Computed values

LAK on r2SCAN geometries run on amorphous InGaZnO4 (cooled at 270 K/ps), O atom (bonded to 2 In and 1 Ga; 3.63 Å from the defect) at an O vacancy holding two H (charge 0; as two H on metals; the missing O was bonded to 2 In and 2 Ga; nearest metals Ga at 1.8 Å, In at 2.1 Å, Ga at 2.4 Å, In at 2.5 Å and In at 3.6 Å) (remark: such values missed their lab check; a learned potential made the glass) finished: nuclear quadrupole coupling constant C_Q of ¹⁷O = 4.66 MHz